Simulation summary

* adsorbed BH3 on bare Ir(111), coverage 0.98 per nm², intact: vdW-DF2 (remark: at best metastable, as a reacted form is lower in r2SCAN+rVV10) min. d(B–Ir), adsorbate B to surface Ir 2.21 Å